Calculated properties

With HSE06, as a correction to r²SCAN+rVV10, we obtain for calcite-type indium orthoborate(10-14) surface (against: InP) a HSE06 ionization potential of 8.45 eV and an E_vac − E_C (HSE06) of 3.66 eV.
With r²SCAN+rVV10, we obtain for GeSeTi [P4/nmm] a modulus of rigidity (G) of 80 GPa and a modulus of elasticity in tension of 196 GPa.
With r2SCAN, we obtain for Mg4Po3Se [I-42m] (elements: metals) a formation energy E_f of the most favorable swap defect between two different elements of 4.54 eV.
With r2SCAN, we obtain for TlBi4In7S18 [Pm] a formation energy from the elements of -0.6 eV/atom.
Calculations on KO6TeV [P-31c] with HSE06 yield a calculated minimum direct band gap of 3.21 eV and a calculated band gap including spin-orbit coupling of 3.03 eV.
With r2SCAN, we obtain for Ir3O8Rb2 [C2/m] a formation energy from the elements of -1.1 eV/atom.
With r²SCAN+rVV10, we obtain for sulvanite-type copper vanadium telluride(100) surface (against: TiO2) a semilocal ionization energy of 4.40 eV and an electron affinity (semilocal DFT) of 3.67 eV.
Calculations on CdN6Sn3Zn2 [I-4] with r²SCAN+rVV10 yield a bulk modulus K of 149 GPa.